Calculations on TiAgCoCu (Pmmm) (on the lattice of TiRhCoCu) with DFT-LDA yield a net magnetization of 0.00 Bohr magnetons per atom.
With optB88-vdW, we obtain for Fe6CN2 (P-31m, trigonal) (under an applied pressure of 20 GPa) a net magnetization of 0.69 Bohr magnetons per atom.
With r2SCAN meta-GGA, we obtain for RhScBaO6 (P-31c, trigonal) (-2% biaxial strain parallel to (0001)) a net magnetization of 0.22 Bohr magnetons per atom.
Calculations on Mn7Ge (Fm-3m, cubic) with r2SCAN meta-GGA yield a net magnetization of 3.33 Bohr magnetons per atom.
Calculations on CrCoPt2 (P4/mmm) with HSE12s (remark: doubtful: the cell isn't fully relaxed) yield a net magnetization of 1.62 Bohr magnetons per atom.
With HISS, we obtain for NbMnGa (P63/mmc) a net magnetization of 0.90 Bohr magnetons per atom.
With DFT-LDA, we obtain for NiPtCo4 (P-6m2, hexagonal) a net magnetization of 1.31 Bohr magnetons per atom.
Calculations on Fe2Ba2OSe2F2 (I4/mmm, tetragonal) with r2SCAN meta-GGA yield a net magnetization of 0.89 Bohr magnetons per atom.